Simulation summary

interstitial H at the Σ5 (310)[001] symmetric tilt grain boundary in bcc Mo, GB coverage of one H atom per 0.31 nm², uniaxial strain along the GB normal at 0 K with no lateral strain, 52-site bicrystal supercell, shortest dimension 5.2 Å, 13 Å between GBs, zero strain at the solute-free bicrystal length, positive in tension by DFT (PBEsol) (remark: not fully relaxed) => normal stress at 13.5% strain 15.9 GPa, normal stress at 15% strain 18.4 GPa
Te substituting for Cu at the Σ5 (210)[001] symmetric tilt grain boundary in fcc Cu, one Te atom per 0.14 nm² of boundary, pulled along its normal at 0 K with the lateral lattice held, 30-site bicrystal 3.6 Å across at its narrowest with boundaries 12 Å apart, strain counted from the clean bicrystal's length, tension positive by DFT (r2SCAN) => normal stress at 0% strain -13.2 GPa, normal stress at 3% strain -6.3 GPa, normal stress at 6% strain -0.8 GPa, normal stress at 9% strain 3.5 GPa, normal stress at 12% strain 6.8 GPa